DFT results

With r2SCAN+rVV10, we obtain for CsTbTe4 (space group P4/nbm) a me* (DOS) of 2.3 m0, a NC (300 K) of 8.8e+19 per cm³, an energy separation between the two lowest conduction bands of 0.20 eV, a mh of 0.39 m0, a hole DOS effective mass of 0.94 m0 and an effective DOS Nv (T = 300 K) of 2.3e+19 per cm³.

Calculations on Rb4PbBr6 (space group R-3c) with DFT-HSE06 yield a computed smallest direct gap of 4.85 eV, a computed energy gap including spin-orbit interaction of 3.89 eV and a computed min. direct gap (incl. SOC) of 3.93 eV.

With r2SCAN+rVV10, we obtain for KSn₂I₆ (space group C2/m) a volume-normalized absorption cross section of a small nanosphere in water (400–700 nm) of 7.8 μm²/μm³ and a volume-normalized absorption cross section of a small nanosphere in water (700–1350 nm) of 13 μm²/μm³.

Calculations on Ba₂Y₂Ge₄O₁₃ (space group C2/c) with DFT-r2SCAN yield an atomic volume of 14 Å^3/atom.

With DFT-r2SCAN, we obtain for CaPtAgAl₅ (space group Imm2) an atomic volume of 19 Å^3/atom.

With r2SCAN+U, we obtain for Ca2GaMoO6 (space group P21/c) a magnitude of e²qQ/h at the Ga site of 21.6 MHz, a highest Ga NQR frequency of 10.8 MHz, a principal EFG component Vzz at the Mo site of 6.91 ×10²¹ V/m², a Mo quadrupolar asymmetry parameter ηQ of 0.33, a magnitude of e²qQ/h at the Mo site of 3.68 MHz and a highest Mo NQR frequency of 1.08 MHz.

With r2SCAN shifted to the HSE06 gap, we obtain for RaPt₂S₄ (space group P2₁/m) a computed absorption onset energy minus bandgap of 0.16 eV, an optical absorption edge at 10 μm⁻¹ (direct transitions only) of 2.84 eV, an optical absorption coefficient for vertical transitions at a wavelength of 589 nm of 0.00 per μm and a theoretical maximum power conversion efficiency of a 0.5 μm thick solar cell from direct absorption of 14.8 %.

With DFT-r2SCAN, we obtain for Zr₂Rh₅InB₂ (space group P4/mbm) a volume-normalized absorption cross section of a small nanosphere in water (400–700 nm) of 13 μm²/μm³ and a volume-normalized absorption cross section of a small nanosphere in water (700–1350 nm) of 4.5 μm²/μm³.

Calculations on In(SeH)Se (space group Cc) with DFT-HSE06 yield a computed smallest direct gap of 1.60 eV and a computed energy gap including spin-orbit interaction of 1.56 eV.

Calculations on Ti₄Co₃Pd (space group R-3m) with DFT-r2SCAN yield a shortest Ti–Co bond length of 2.54 Å and a shortest Ti–Pd bond length of 2.67 Å.

With DFT-r2SCAN, we obtain for Ag₃ClF₂ (space group Pmmn) a r2SCAN gap without SOC of 0.49 eV.

With DFT-r2SCAN, we obtain for YMgIr (space group P-62m) an average partial charge on yttrium by Bader partitioning of 1.64 e, an average partial charge on magnesium by Bader partitioning of 1.47 e and an average partial charge on iridium by Bader partitioning of -3.11 e.

With DFT-r2SCAN, we obtain for stannite Cu2HgSnSe4 (space group I-42m) a Cu-3d N(EF) per eV per Cu atom of 0.014, a Hg-5d N(EF) per eV per Hg atom of 0.001, a Sn-5s N(EF) per eV per Sn atom of 0.00, a Sn-5p N(EF) per eV per Sn atom of 0.00 and a Se-4p N(EF) per eV per Se atom of 0.009.

With DFT-r2SCAN, we obtain for Cu₂Au₆Ge (space group C2/m) an average partial charge on copper by Bader partitioning of 0.37 e, an average partial charge on gold by Bader partitioning of -0.21 e and an average partial charge on germanium by Bader partitioning of 0.53 e.

With DFT-r2SCAN, we obtain for La₃Ir₃Ga₈ (space group Immm) a reflectivity for light of wavelength 450 nm of 49 %, a reflectivity for light of wavelength 550 nm of 55 %, a reflectivity for light of wavelength 633 nm of 55 % and a reflectivity for light of wavelength 650 nm of 55 %.

With DFT-r2SCAN, we obtain for VW3Cr2 (space group P4/mmm) (remark: metallic, and in good metals electrons carry most of the heat) a Pugh's ductility index (B/G) of 2.38, a longitudinal speed of sound of 5.64 km s⁻¹, a shear wave velocity of 2.93 km s⁻¹, an average sound speed v_avg of 3.28 km s⁻¹, a Debye temperature TD of 406 K and a minimum lattice thermal conductivity κ_min of 1.1 W m⁻¹ K⁻¹.

With DFT-r2SCAN, we obtain for Ca₁₆Mg₁₂Ga (space group Cm) a Ca-3d N(EF) per eV per Ca atom of 0.77, a Ga-4s N(EF) per eV per Ga atom of 0.026 and a Ga-4p N(EF) per eV per Ga atom of 0.66.

With r2SCAN+rVV10, we obtain for La6SbAs5 (space group C2/m) an ε1 at 633 nm of 8.0 and an imaginary part of the dielectric function at 633 nm of 8.5.

Calculations on BiV₃O₉ (space group C222₁) with DFT-HSE06 yield a computed smallest direct gap of 4.07 eV, a computed energy gap including spin-orbit interaction of 3.81 eV and a computed min. direct gap (incl. SOC) of 3.87 eV.

With DFT-HSE06, we obtain for Li4GeSe4 (space group Cmcm) a computed E_gap of 2.3 eV.

With DFT-r2SCAN, we obtain for CdBeO₂ (space group I-42d) a me* in the ab plane of 0.34 m0 and an effective mass of electrons along the crystallographic c axis of 0.35 m0.

Calculations on Hg₇SnP₄Br₆ (space group P2₁3) with r2SCAN+rVV10 yield a computed smallest direct gap of 2.22 eV and a computed energy gap including spin-orbit interaction of 2.17 eV.

With DFT-r2SCAN, we obtain for YPt₃Sb (space group I4mm) an unscreened Drude plasma energy of 3.56 eV, a minimum Drude plasma frequency over polarization directions of 3.37 eV, a lowest-energy plasmon of 13.13 eV, an absorptance averaged over the solar spectrum in the opaque limit of 46 %, a visible light transmittance of a 10 nm film of 22 % and a width of the energy range where the principal components of Re ε differ in sign of 0.00 eV.

Calculations on SrCr₁₀O₁₅ (space group Cmce) with r2SCAN+U yield a shortest Cr–O bond length of 1.94 Å and a shortest Sr–O bond length of 2.61 Å.